DFT results

compound & space group & case & method & remark & electron effective mass m* [m₀] \\
\hline
Sn2Ge2P2IBr & - & two-dimensional structure, +1.5% equibiaxial in-plane strain & GGA-PBE & doubtful & 0.38 \\
monoclinic PtHfS4 & P2/m & - & GGA-PBE & - & 0.44 \\
monoclinic AlScGaInO6 & Cm & +2.4% (001) biaxial strain & r²SCAN & - & 0.35 \\
tetragonal Ti2SrBaO6 & P4/mmm & +2.4% (110) biaxial strain & GGA-PBEsol & - & 0.58 \\